According to HSE06, Cu2Al2Se3S (C2) has a calculated minimum direct band gap of 2.47 eV.
According to r2SCAN, Sc11Ru4 (Fm-3m) has an incompressibility of 97 GPa.
According to r2SCAN, BaIn2 (Imma) has a magnetic moment of 0.00 Bohr magnetons per atom.
According to r2SCAN, a neutral Sr vacancy in Sr5Bi3O (Pnma) has a M_tot(with vacancy) − M_tot(pristine) of 0.00 Bohr magnetons.
According to r²SCAN+rVV10, Lu2AsTe (R-3m) has a magnetic moment of 0.00 Bohr magnetons per atom.
At the the study of doping limits (r²SCAN, against HSE06's band edges) level, delafossite LuAgO2 shows a p-type dopability limit above the valence band edge of 0.01 eV and an n-type dopability limit below the conduction-band minimum (CBM) of 1.28 eV.
According to HSE06, LuAg4Ir3(SO4)8 (C2/m) has a calculated energy band gap of 3.55 eV.
At the r²SCAN (on a learned potential's structures, which DFT didn't relax again where its forces were small, with any size correction from that potential's own relaxations) level, Ga2Si2O7 (P2_1/c) shows an interstitial Cu migration barrier along the lowest-energy path of 1.343 eV.
According to r2SCAN, KAgTe (P4/nmm) has a clamped-ion permittivity ε_∞ computed with the r2SCAN functional of 5.94.
At the r2SCAN level, Fe5Ni6Ge (Immm) shows a lowest antisite pair formation energy of 0.05 eV.
At the HSEsol level, Cu8In7CrSe8S8 (C2) shows a largest atomic magnetic moment of 2.93 Bohr magnetons and a μ_0M_s of 0.05 T.
At the r2SCAN level, Zr2NiAl3 (R-3m) shows a magnetic moment of 0.00 Bohr magnetons per atom.
According to r²SCAN+rVV10, Na24Er7YBr48 (P-1) has an E_f of -1.92 eV/atom.
According to r2SCAN, Li3Be2GeBi (P-4m2) (no spin) has a volume per atom of 15.5 Å3/atom.
According to r²SCAN+rVV10, the (110) surface plane of half-Heusler LiMgSb has a surface energy per unit area of 0.66 J/m².
According to r²SCAN+rVV10, Sc5Sb2Se (Pnma) has a magnetic moment of 0.00 Bohr magnetons per atom.